| formula | symmetry | case | experiment | theory | remark | result |
|---|---|---|---|---|---|---|
| CrGe6La2Nb | P-3m1 | - | - | DFT-r2SCAN | doubtful: it includes the strain energy of another functional's geometry | E_f -0.5 eV per atom |
| O2PbSn | P4/nmm | isolated sheet, 3 ML | - | PBE0@PBE | doubtful | electron affinity 2.0 eV |
| 6H-SZn | - | (10-10) surface plane, 4.4 Å thick | SZn (phase not stated): electron affinity 3.9 eV (300 K) | DFT (LDA) | - | electron affinity 4.3 eV |
| CdMgO6Zn4 | P3m1 | - | - | DFT-PBE | - | lattice parameter a 3.324 Å; length of lattice vector c 16.28 Å |
| CPb3Si2 | I-4m2 | neutral missing lead atom (next to 4 Si), 30 atoms per supercell, pure elements as reference | - | DFT-PBE | doubtful: it includes the strain energy of another functional's geometry | energy of formation -0.9 eV |
| Ga4PbSi | R3m | cadmium substitutional on lead, substitution level 1/4 | - | WC | doubtful: it includes the strain energy of another functional's geometry | substitution energy E_sub 0.0 eV |
| CsK3Br4 | Im-3m | - | - | DFT-PBE | - | lattice parameter a 8.291 Å |
| AsGa3P2 | Imm2 | (010) surface plane, 17.5 Å thick | - | HSE06@PBE | - | calculated minimum direct energy gap 2.200 eV |
| Ru | - | (0001) film, about 9 Å thick, with Fe for the outermost Ru | - | DFT-PBE | - | mean nearest-neighbor separation 2.576 Å; thickness excluding van der Waals radii 6.192 Å; minimum distance d_min from a substitution site to any atom in the rest of the slab 2.576 Å |
| NiPtSi2 | Pmc21 | - | - | DFT-PBEsol | - | mean atomic volume 13 A^3/atom |
| CdSr | - | (110)-oriented film, ≈11 Å thick, Sr → Ba substitution at the outermost Sr sites | - | DFT-PBEsol | - | mean nearest-neighbor separation 3.391 Å; thickness excluding van der Waals radii 8.988 Å; minimum distance d_min from a substitution site to any atom in the rest of the slab 3.490 Å |
| Na3YIn2S6 | C2/m | - | - | DFT-PBEsol | - | In–neighbour distance averaged over the 6 closest atoms 2.644 Å; Y–neighbour distance averaged over the 6 closest atoms 2.725 Å |
| OPb | Pmn21 | isolated sheet, 3 ML | - | r2SCAN+D3(BJ) | - | IP 4.8 eV |
| MoSe4W | P-3m1 | neutral antisite selenium on the tungsten sublattice, 36 atoms per supercell, pure elements as reference | - | PBE+D3(BJ) | - | energy of formation 4.7 eV |
| AlCu2InO4 | P-3m1 | - | - | DFT-PBE | - | lattice parameter a 3.110 Å; length of lattice vector c 11.64 Å; ρ_calc 5.668 g/cm^3; mean nearest-neighbor separation 1.916 Å; shortest interatomic distance d_min 1.858 Å |
| 3R-WS2 | R3m | sheet, 1 layer | bulk WS2 (3R, R3m): smallest direct gap 2.06 eV (77 K, A exciton transition energy, exciton binding not added) | DFT (LDA) | - | calculated minimum direct energy gap 1.994 eV |